Calculated properties

When NbRhCo<sub>2</sub> [P4/mmm] is calculated with GGA-PBEsol, the resistivity times mean free path, ρλ (in the basal plane) is 9.263 10⁻¹⁶ Ω m² and the resistivity times mean free path, ρλ (along c) is 8.597 10⁻¹⁶ Ω m².
When a two-dimensional crystal of gallium monotelluride (at the lattice parameters of GaSe) is calculated with revTPSS, the mean electron effective mass is 0.27 electron masses.